| Crystal | Space group | Case | Functional | Result |
|---|---|---|---|---|
| triclinic Na₂Li₅Cu₂Cl₁₁ | P-1 | - | r²SCAN | atomic volume 20.7 Å3/atom |
| zircon-type HoVO₄ | - | - | r²SCAN | density ρ 5.91 g/cm^3; energy above the convex hull of competing phases -196 meV atom⁻¹ |
| monoclinic CsCr₂F₆ | C2/m | element: Li | r²SCAN+U | average binding energy of interstitial Li 1.37 eV/atom; average Li intercalation voltage 1.37 V; relative volume change on filling with lithium 13.5 %; decomposition energy after filling with lithium (negative if stable) 93 meV atom⁻¹ |
| rhombohedral Zr₂Co₃Ga | R-3m | - | r²SCAN | maximum local moment m_max 1.58 μB; net magnetization 0.00 T; absolute spin polarisation at the Fermi level 0.0 %; ferromagnetic stabilization energy relative to the lowest competing magnetic order -5 meV per magnetic atom |